DFT results

formula & symmetry & case & method & remark & result \\
\hline
MnCr & P4/nmm & - & LDA & doubtful: it includes the strain energy of another functional's geometry & formation enthalpy 0.04 eV/atom \\
Lu₃ScSb₄ & Pm3̄m & +1.5% uniaxial strain parallel to [111] & rMS-RPBEl & - & spectral reflectance at 589 nm 44.56 %; n at 589 nm 3.714; n at 193 nm 1.490; extinction coefficient at 193 nm 2.072 \\
InB₃N₂P₂ & - & atomically thin sheet & GFN1-xTB (tight binding) & - & computed Eg 0.81 eV \\
Ag₂SrO₂ & P3̄m1 & in the unit cell of Na₂SrO₂ & WC & - & DOS within ~0.2 eV of EF 0.368 states/eV per atom \\